| crystal | symmetry | system | functional | workfunction [eV] |
|---|---|---|---|---|
| hexagonal Mn2AsSb (11-20) | P-6m2, hexagonal | 7.5 Å film | DFT-LDA | 4.76 |
| hexagonal HfTiGe (10-10) | P-62m, hexagonal | 6.1 Å film | DFT (PBEsol) | 4.00 |